Computed values

Compound  Case  Theory  Remark  Mean polar displacement of Nb along a [Å]  Mean polar displacement of Nb along b [Å]  Mean polar displacement of Nb along c [Å]
perovskite phase of KNbO3  (001) film, +3% biaxial epitaxial strain, Amm2, a_pc ≤ b_pc  DFT (PBEsol)  not checked against measurements  0.183  0.183  0.000